Computed values

Within PET-MAD-S 1.6 (machine-learned potential), ordered Ta0.5Nb2.5S4 [Pm] is found to have a bulk elastic modulus of 87 GPa.

Nitrogen on the germanium site (site 1 of 2) in ordered Ge0.375Si0.625 [I-42m] (on 1 of 12 sublattice sites) was studied in HSE06 (remark: doubtful: it includes the strain energy of another functional's geometry), where its substitution energy E_sub equals 1.94 eV.

Within r2SCAN+SOC, the CaAu4Cd2 (100) surface [I4/mmm] (7.1 Å thick film) (remark: doubtful) is found to have a D(E) averaged from about 0.2 eV below to about 0.2 eV above E_F of 0.341 states/eV per atom.

Within HSEsol, a neutral Se vacancy (next to 2 Cr, 1 Cu and 1 Sb) in Cu2Cr3SbSe8 [R-3m] (28-atom cell) is found to have a net μ_spin per cell of 17.69 Bohr magnetons and a largest atomic spin magnetic moment of 3.216 Bohr magnetons.

Within HSE06+D3(BJ), ordered Hf0.75Ti0.25Se1.5Te0.5 [P2/m] is found to have a D(E) averaged from about 0.4 eV below to about 0.4 eV above E_F of 0.150 states/eV per atom.

Within r2SCAN, cobalt on the copper site in WPd3Cu2 [P4/mmm] (on 1 of 8 sublattice sites) is found to have a substitution energy E_sub of 0.33 eV.

Cu substituting for Al in Ca4Al6O13 [I-43m] (1 in 12) was studied in LDA (remark: doubtful: it includes the strain energy of another functional's geometry), where its substitution energy E_sub equals 7.31 eV.

Bromine on the oxygen site (site 3 of 3) in Ba2WO3F4 [Cc] (on 1 of 12 sublattice sites) was studied in WC, where its net μ_spin per cell equals 1 Bohr magnetons and its largest atomic spin magnetic moment equals 0.529 Bohr magnetons.